1. Cd$_2$SeTe (P$\bar{4}$m2): DFT (PBEsol) calculated density 5.749 g/cm³, mean nearest-neighbor separation 2.695 angstrom, unit-cell edge length a 4.456 angstrom, lattice parameter c 6.275 angstrom, avg. NN distance at the Cd site (4 neighbors) 2.726 angstrom
2. TiNb$_3$P$_4$ (Pmm2): r2SCAN meta-GGA bulk modulus 144 GPa